Compound, Symmetry, Theory, K0 [GPa]
tetragonal MgGa2Se4 (magnesium gallium selenide), P-42m, PBEsol, 40